compound; space group; case; functional; closest Sn···Sn contact [Å]; closest Sn···Ti contact [Å]; closest Sn···Si contact [Å]; closest Ti···Ti contact [Å]; closest Ti···Si contact [Å]; closest Si···Si contact [Å]
TiSi₂; Fddd; random distribution of Sn on the Si sublattice, 11.9 defects per 100 lattice sites, i.e. 18% of the Si sublattice; GGA-PBEsol; 2.73; 2.59; 2.58; 3.02; 2.48; 2.42